Calculated properties

Formula & Space group & System & Method & Remark & ⁶⁷Zn isotropic hyperfine interaction A_iso [MHz] & Axial component (A∥ − A_iso)/2 of the ⁶⁷Zn hyperfine tensor [MHz] \\
\hline
wurtzite ZnO & P63mc & Ag on Zn's site next to Mg on Zn's site, charge +1, spin 1, about C1 symmetry, nucleus: Zn with 4 O at 1.95 to 2.01 Å, 3.41 Å from the atom with the most spin & r2SCAN on HSE06 geometries & the isotropic part lacks core polarization & -6.09 & -0.78 \\